{"compound": "B3 C4 Lu4", "space_group": "No. 12", "system": "species: O2", "method": "r2SCAN", "negative of the reaction energy for O2 uptake [eV per molecule]": 11.11, "gravimetric O2 uptake in the first step [%]": 7.7}
{"compound": "Ti2CN", "space_group": "R-3m", "system": "species: O2", "method": "r2SCAN", "negative of the reaction energy for O2 uptake [eV per molecule]": 7.87, "gravimetric O2 uptake in the first step [%]": 13.1}